With r²SCAN+rVV10, we obtain for a surface O atom (bonded to H and 2 Hf, and to Hf of the adsorbate; 0.2 Å above the adsorbate-free surface's top heavy atom) beside the adsorbed product of the step O-HfCl3* + H2O → O-HfCl2(OH)* + HCl (earlier: HfCl4 binds at O-H and loses Cl as HCl) on hydroxylated monoclinic HfO2(001), with 7.6 bridging OH per nm² (coverage 0.95 per nm²) (remark: the product may have lower forms) an O–H bond length of 0.97 Å, a shortest O–Hf bond length of 2.20 Å, a maximum O–Hf bond length of 2.46 Å and a surface–adsorbate O–Hf bond length of 2.14 Å.